Calculated properties

Task: estimate the r2SCAN meta-GGA result for Mg2 Pd9 Zn1 [P4/mmm, No. 123].
Answer: interband ε2 (3 eV) 9.9 and interband ε2 (5 eV) 4.6

Task: estimate the r2SCAN meta-GGA result for In2 Mg6 Rh1 [P$\bar{6}$2m, No. 189].
Answer: interband ε2 (3 eV) 12 and interband ε2 (5 eV) 2.3

Q: What does r2SCAN meta-GGA give for La2 Mg6 Sc1 [P6/mmm, No. 191]?
A: The interband ε2 (0.5 eV) is 69, the interband ε2 (0.75 eV) is 57, the interband ε2 (1 eV) is 47, the interband ε2 (1.25 eV) is 39, the interband ε2 (1.5 eV) is 28 and the interband ε2 (2 eV) is 17.

Q: What does r2SCAN meta-GGA give for Ir2 Pd1 Rh3 [P4/mmm, No. 123]?
A: The interband ε2 (3 eV) is 15 and the interband ε2 (5 eV) is 4.3.

Q: What does r2SCAN meta-GGA give for Yb2Pd3Ga9 [C2/c]?
A: The interband ε2 (0.5 eV) is 42, the interband ε2 (0.75 eV) is 47, the interband ε2 (1 eV) is 41, the interband ε2 (1.25 eV) is 38, the interband ε2 (1.5 eV) is 38 and the interband ε2 (2 eV) is 36.

Task: estimate the r2SCAN meta-GGA result for Ta3 W13 [Amm2, No. 38].
Answer: interband ε2 (0.5 eV) 35, interband ε2 (0.75 eV) 25, interband ε2 (1 eV) 29, interband ε2 (1.25 eV) 31, interband ε2 (1.5 eV) 30 and interband ε2 (2 eV) 24

Task: estimate the r2SCAN meta-GGA result for Ba4 Pd3 [I$\bar{4}$3d, No. 220].
Answer: interband ε2 (0.5 eV) 35, interband ε2 (0.75 eV) 16, interband ε2 (1 eV) 19, interband ε2 (1.25 eV) 15, interband ε2 (1.5 eV) 12 and interband ε2 (2 eV) 12

Q: What does r2SCAN meta-GGA give for Ga1 Ti2 W1 [P4/mmm, No. 123]?
A: The interband ε2 (0.5 eV) is 30, the interband ε2 (0.75 eV) is 28, the interband ε2 (1 eV) is 21, the interband ε2 (1.25 eV) is 19, the interband ε2 (1.5 eV) is 26 and the interband ε2 (2 eV) is 24.

Task: estimate the r2SCAN meta-GGA result for Cu1 Nb2 Pd3 [P4/mmm, No. 123].
Answer: interband ε2 (0.5 eV) 90, interband ε2 (0.75 eV) 77, interband ε2 (1 eV) 50, interband ε2 (1.25 eV) 36, interband ε2 (1.5 eV) 36 and interband ε2 (2 eV) 22

Q: What does r2SCAN meta-GGA give for Au1 Fr1 [Cmcm, No. 63]?
A: The interband ε2 (3 eV) is 4.9 and the interband ε2 (5 eV) is 4.0.

Q: What does r2SCAN meta-GGA give for Al3 Cu3 Ti2 [Pmmm, No. 47]?
A: The interband ε2 (3 eV) is 12 and the interband ε2 (5 eV) is 12.

Task: estimate the r2SCAN meta-GGA result for YMg2Pd [Cmcm].
Answer: interband ε2 (0.5 eV) 84, interband ε2 (0.75 eV) 59, interband ε2 (1 eV) 38, interband ε2 (1.25 eV) 28, interband ε2 (1.5 eV) 24 and interband ε2 (2 eV) 17

Q: What does r2SCAN meta-GGA give for Zn4Ga2Al [R-3m]?
A: The interband ε2 (0.5 eV) is 84, the interband ε2 (0.75 eV) is 129, the interband ε2 (1 eV) is 102, the interband ε2 (1.25 eV) is 67, the interband ε2 (1.5 eV) is 46 and the interband ε2 (2 eV) is 25.

Q: What does r2SCAN meta-GGA give for ScRh3C [Pm-3m]?
A: The interband ε2 (0.5 eV) is 20, the interband ε2 (0.75 eV) is 33, the interband ε2 (1 eV) is 38, the interband ε2 (1.25 eV) is 29, the interband ε2 (1.5 eV) is 18 and the interband ε2 (2 eV) is 28.

Q: What does r2SCAN meta-GGA give for P2 Ru3 Ta1 [Pmc2$_1$, No. 26]?
A: The interband ε2 (0.5 eV) is 35, the interband ε2 (0.75 eV) is 25, the interband ε2 (1 eV) is 22, the interband ε2 (1.25 eV) is 29, the interband ε2 (1.5 eV) is 34 and the interband ε2 (2 eV) is 30.

Q: What does r2SCAN meta-GGA give for Ag8 Au1 F6 [P$\bar{3}$, No. 147]?
A: The interband ε2 (0.5 eV) is 14, the interband ε2 (0.75 eV) is 2.9, the interband ε2 (1 eV) is 1.5, the interband ε2 (1.25 eV) is 1.4, the interband ε2 (1.5 eV) is 2.3 and the interband ε2 (2 eV) is 3.0.

Q: What does r2SCAN meta-GGA give for LaNi5P2 [Immm]?
A: The interband ε2 (0.5 eV) is 72, the interband ε2 (0.75 eV) is 41, the interband ε2 (1 eV) is 31, the interband ε2 (1.25 eV) is 25, the interband ε2 (1.5 eV) is 20 and the interband ε2 (2 eV) is 14.

Task: estimate the r2SCAN meta-GGA result for La3Ni2In4 [C2/m].
Answer: interband ε2 (3 eV) 12 and interband ε2 (5 eV) 6.8

Q: What does r2SCAN meta-GGA give for TaMoIr2 [I4/mmm]?
A: The interband ε2 (3 eV) is 24 and the interband ε2 (5 eV) is 14.

Q: What does r²SCAN+rVV10 give for Ag2 Ba1 Bi1 Sb1 [P4/nmm, No. 129]?
A: The interband ε2 (3 eV) is 15 and the interband ε2 (5 eV) is 6.5.

Q: What does r2SCAN meta-GGA give for Ag2 Al1 Ca3 [P4/mmm, No. 123]?
A: The interband ε2 (0.5 eV) is 48, the interband ε2 (0.75 eV) is 32, the interband ε2 (1 eV) is 16, the interband ε2 (1.25 eV) is 12, the interband ε2 (1.5 eV) is 9.5 and the interband ε2 (2 eV) is 7.8.

Task: estimate the r2SCAN meta-GGA result for Fe2 Pt1 V1 [P4/mmm, No. 123].
Answer: interband ε2 (0.5 eV) 53, interband ε2 (0.75 eV) 24, interband ε2 (1 eV) 17, interband ε2 (1.25 eV) 27, interband ε2 (1.5 eV) 32 and interband ε2 (2 eV) 43

Q: What does r2SCAN meta-GGA give for Ca1 Sn4 Sr2 Zn3 [P$\bar{4}$m2, No. 115]?
A: The interband ε2 (0.5 eV) is 30, the interband ε2 (0.75 eV) is 16, the interband ε2 (1 eV) is 17, the interband ε2 (1.25 eV) is 18, the interband ε2 (1.5 eV) is 24 and the interband ε2 (2 eV) is 21.

Q: What does r2SCAN meta-GGA give for Cd1 O6 Pd1 Rh2 [Cmmm, No. 65]?
A: The interband ε2 (0.5 eV) is 16, the interband ε2 (0.75 eV) is 13, the interband ε2 (1 eV) is 6.8, the interband ε2 (1.25 eV) is 4.3, the interband ε2 (1.5 eV) is 3.2 and the interband ε2 (2 eV) is 3.0.

Q: What does r2SCAN meta-GGA give for Ag1 Ba1 Ge2 [Cmcm, No. 63]?
A: The interband ε2 (0.5 eV) is 50, the interband ε2 (0.75 eV) is 31, the interband ε2 (1 eV) is 18, the interband ε2 (1.25 eV) is 12, the interband ε2 (1.5 eV) is 11 and the interband ε2 (2 eV) is 9.2.

Q: What does r2SCAN meta-GGA give for Ag1 Ba1 Pt1 [P$\bar{6}$m2, No. 187]?
A: The interband ε2 (0.5 eV) is 4.0, the interband ε2 (0.75 eV) is 3.9, the interband ε2 (1 eV) is 4.6, the interband ε2 (1.25 eV) is 9.9, the interband ε2 (1.5 eV) is 14 and the interband ε2 (2 eV) is 9.9.

Task: estimate the r²SCAN+rVV10 result for Bi9 La2 Sr1 [P4/mmm, No. 123].
Answer: interband ε2 (0.5 eV) 66, interband ε2 (0.75 eV) 46, interband ε2 (1 eV) 39, interband ε2 (1.25 eV) 39, interband ε2 (1.5 eV) 32 and interband ε2 (2 eV) 21

Q: What does r2SCAN meta-GGA give for Al1 Pd8 Se2 [C2/m, No. 12]?
A: The interband ε2 (3 eV) is 12 and the interband ε2 (5 eV) is 5.9.

Task: estimate the r2SCAN meta-GGA result for Co1 Pd1 Ti2 [P4/mmm, No. 123].
Answer: interband ε2 (0.5 eV) 69, interband ε2 (0.75 eV) 50, interband ε2 (1 eV) 29, interband ε2 (1.25 eV) 22, interband ε2 (1.5 eV) 18 and interband ε2 (2 eV) 11

Task: estimate the r2SCAN meta-GGA result for ordered YIn$_{0.5}$Al$_{0.5}$ [Amm2, No. 38].
Answer: interband ε2 (0.5 eV) 34, interband ε2 (0.75 eV) 29, interband ε2 (1 eV) 20, interband ε2 (1.25 eV) 22, interband ε2 (1.5 eV) 18 and interband ε2 (2 eV) 12

Task: estimate the r2SCAN meta-GGA result for Ta5Ga3 [I4/mcm].
Answer: interband ε2 (0.5 eV) 77, interband ε2 (0.75 eV) 42, interband ε2 (1 eV) 29, interband ε2 (1.25 eV) 25, interband ε2 (1.5 eV) 25 and interband ε2 (2 eV) 20

Q: What does r²SCAN+rVV10 give for Se8 Sr1 Zr4 [R$\bar{3}$m, No. 166]?
A: The interband ε2 (0.5 eV) is 2.8, the interband ε2 (0.75 eV) is 0.46, the interband ε2 (1 eV) is 0.13, the interband ε2 (1.25 eV) is 0.06, the interband ε2 (1.5 eV) is 0.10 and the interband ε2 (2 eV) is 5.6.